ZrRh2IrB (space group P4/mmm) by DFT (r2SCAN) → plasma frequency ω_p 0.72 eV, root mean square (RMS) electron velocity on the Fermi surface 3.05 ×10⁵ m/s, ρλ 321 ×10⁻¹⁶ Ω m², ω_p,min 0.57 eV, maximum plasma energy ħω_p 0.95 eV, ρ × λ (best axis) 181 ×10⁻¹⁶ Ω m²
Ca3Co4Ga4 (space group I-43m) by DFT (r2SCAN) → magnitude of e²qQ/h at the Co site 16.9 MHz, highest nuclear quadrupole resonance frequency of cobalt 3.57 MHz, electric field gradient (EFG) V_zz at gallium nuclei -10.6 ×10²¹ V/m², asymmetry parameter of the electric field gradient at Ga 0.03, magnitude of e²qQ/h at the Ga site 43.7 MHz, highest nuclear quadrupole resonance frequency of gallium 21.8 MHz